Computed values

crystal; case; method; remark; pressure coefficient of the transition level's height above the valence band (0/-1) [meV/GPa]; pressure coefficient of the transition level's depth below the conduction band (0/-1) [meV/GPa]
α-quartz SiO2; Zr incorporated on the Si sublattice next to a Si-site vacancy, in its lowest form at each charge; DD-r²SCAN; "depends on the cell's size; not checked against measurements"; 35; 94